Computed values

[PBEsol ΔSCF on r²SCAN geometries] metal-insulator-metal stack (monoclinic HfO2(001), TaN(001) electrodes), N atom (bonded to 5 Ta at 2.06 to 2.21 Å; 2.4 Å from the defect's centre; 2.1 Å into the electrode from the electrode's outer plane) at interstitial O (3.4 Å into the electrode from the electrode's outer plane) in a stack (remark: atoms' shifts narrowly missed their lab check; one small model of the interface; the stack has a lower, rebuilt form; includes a wider rearrangement of the stack): N 1s BE (vs. EF, calibrated to one measured line) = 397.79 eV, N 1s core-level shift relative to the mean binding energy inside the defect-free electrode = -0.21 eV, N 1s core-level shift in the initial-state approximation, relative to the average for atoms inside the electrode in the absence of the defect = -0.37 eV, contribution of final-state effects to the nitrogen 1s XPS shift from the mean peak position inside the electrode of the defect-free system = 0.16 eV